With RPBE//r2SCAN+rVV10, we obtain for the reaction O-H* + ZrCl4 → O-ZrCl3* + HCl (first ligand exchange) on α-cristobalite SiO2(101) with 4.9 Q3 silanols (single Si-OH) per nm² (in-plane supercell area 1.63 nm²) (remark: r2SCAN+rVV10 missed its lab check on barriers; a lower path may exist; the saddle may be that of another motion) an activation barrier (largest rise from a minimum to a saddle) of 0.56 eV and a transition-state energy (relative to the separated reactants) of 0.75 eV.
With optB88-vdW//rev-vdW-DF2, we obtain for Si2H6* dissociation to SiH3SiH2* + H* on the (100) face of Ni-terminated δ-Ni2Si, axes chosen so that b < a < c, carrying 5.7 Cl per nm² (slab cell with a surface area of 1.05 nm²) (remark: not checked against measurements; the layer rearranges into a higher form than its reference, and a lower one may exist; it may split as it lands; an adsorbate has partly split) a reaction energy (each species adsorbed separately) of -0.31 eV.
With r²SCAN, we obtain for an O atom (bonded to 4 In; 3.95 Å from the defect) at an O vacancy (charge +2; the missing O was bonded to 2 In and 2 Zn; nearest metals Zn at 2.1 Å, Zn at 2.2 Å, In at 2.3 Å, In at 2.8 Å and In at 3.3 Å) in non-crystalline In-Zn oxide of metal composition In:Zn = 1:1 (remark: not checked against measurements; a learned potential made the glass; without the cell's charged background, about 0.2 eV higher per unit of positive charge; with the core hole its sign may differ) an initial-state O 1s binding-energy shift (relative to its element's mean in the defect-free film) of 0.23 eV and an initial-state O 1s binding-energy shift (relative to the same atom without the defect) of 0.41 eV.
Calculations on an O atom (bonded to 3 In; 3.69 Å from the defect) at interstitial H (charge -1; as a hydroxyl; nearest metals In at 2.6 Å, In at 2.8 Å, In at 2.8 Å, In at 2.8 Å and In at 3.2 Å) in non-crystalline In-Zn oxide of metal composition In:Zn = 2:1 with r²SCAN (remark: such values missed their lab check; a learned potential made the glass; it may ionize in a larger cell; metals trap two of the electrons, and in HSE06 such forms are almost never as stable as charge +1; includes a lasting rearrangement of the glass) yield a quadrupole coupling C_Q of ¹⁷O of 4.74 MHz and a field-gradient asymmetry η of 0.35.
Calculations on an O-site vacancy next to a S atom occupying an O lattice site in baddeleyite-type hafnium(IV) oxide (charge -1, spin 1/2, on the O site with 3 Hf at a mean 2.08 Å and the O site with 3 Hf at a mean 2.08 Å, about C1 symmetry, nucleus: O with 4 Hf at 2.14 to 2.26 Å, 2.14 Å from the atom with the most spin) with r2SCAN on HSE06 geometries (remark: this charge is never the stable one; the sign means little, as η is near 1) yield a quadrupole coupling eQVzz/h of ¹⁷O of 0.23 MHz.
With r2SCAN+rVV10, we obtain for the ligand transfer O* + NbCl5 → O-NbCl4* + Cl*, which hands Cl to a top Y atom (originally bonded to 5 O) on clean bixbyite Y2O3(111) (1.94 nm² slab cell) a zero-point correction to the activation barrier (from the adsorbed state) of 0.00 eV, a zero-point correction to the transition-state energy (relative to the separated reactants) of 0.01 eV and a zero-point correction to the adsorption energy before reaction of 0.01 eV.
With HSE06 on r2SCAN geometries, we obtain for a Ga atom (bonded to 4 O; 3.62 Å from the defect) at an O vacancy with one H 4.0 Å away (charge -1; as H on metal; the missing O was bonded to 2 In and 1 Ga; the metals nearest to the vacant site are Zn at 1.7 Å, In at 2.0 Å, In at 2.5 Å, Zn at 3.0 Å and Ga at 3.5 Å) in non-crystalline InGaZnO4 formed by cooling at 270 kelvin per picosecond (remark: such values missed their lab check; a learned potential made the glass; it may ionize in a larger cell; metals trap two of the electrons, and in HSE06 such forms are almost never as stable as charge +1; the sign means little, as η is near 1) a quadrupole coupling C_Q of ⁷¹Ga of -18.3 MHz.
With optB88-vdW//rev-vdW-DF2, we obtain for the conversion of one adsorbed N2H4 to 2 adsorbed NH2 species on the molybdenum (321) surface precovered by CH2CHCH2 at an areal density of 2.7 per nm² (slab cell with a surface area of 1.11 nm²) (remark: the same calculation in rev-vdW-DF2 missed its lab check on clean surfaces' barriers; the layer rearranges into a higher form than its reference, and a lower one may exist) an activation barrier from the adsorbed reactant of 0.08 eV.